First-principles data

Formula & Space group & Functional & Result \\
\hline
GaLiGe2Si5As2 (0001) & P3m1, No. 156 & r²SCAN+rVV10 & E_surf 0.3 J/m^2 \\
Ir6RuTi & Fm-3m, No. 225 & DFT-r2SCAN & E_form -0.4 eV per atom \\